{"compound": "SrHg2Sn2", "space_group": "C2/m", "system": "structure optimized with r2SCAN, axes chosen so that a > c > b", "method": "HSE06 hybrid DFT", "mean Fermi velocity vF [×10⁵ m/s]": 7.78}
{"compound": "ZrRhSn", "space_group": "P-62m", "system": "r2SCAN lattice parameters and atomic positions", "method": "r²SCAN + spin-orbit coupling", "mean Fermi velocity vF [×10⁵ m/s]": 5.03}
{"compound": "MoNiP", "space_group": "P-62m", "system": "r2SCAN structure", "method": "r2SCAN meta-GGA", "mean Fermi velocity vF [×10⁵ m/s]": 2.39}
{"compound": "C14 Laves phase Li2Ca", "system": "r2SCAN lattice parameters and atomic positions", "method": "HSE06 hybrid DFT", "mean Fermi velocity vF [×10⁵ m/s]": 8.09}